* L12 SnNi3 (Pm-3m), Pb substituting for Sn (Pb_{Sn}), 1 out of 8: LDA (VWN) mean density of states in a window of roughly ±0.4 eV centred on E_F 0.875 states/eV per atom
* In7Pt3 (Im-3m): HSE12s mean density of states in a window of roughly ±0.4 eV centred on E_F 0.209 states/eV per atom
* Fe9Pt2Ni (P4/mmm): DFT-r2SCAN mean density of states in a window of roughly ±0.4 eV centred on E_F 0.780 states/eV per atom, degree of spin polarisation around E_F -67.67 %, maximum local spin moment 2.993 μ_B
* Ni2Rh8RuFe (Cm): MS-PBEl mean density of states in a window of roughly ±0.4 eV centred on E_F 1.256 states/eV per atom, degree of spin polarisation around E_F -0.55 %, maximum local spin moment 3.241 μ_B